rhombohedral LiSc2BiO6 (R3) (biaxially strained by -2.25% in the (0001) plane) was studied in HISS (remark: doubtful), where its mean electron mass equals 0.83 electron masses.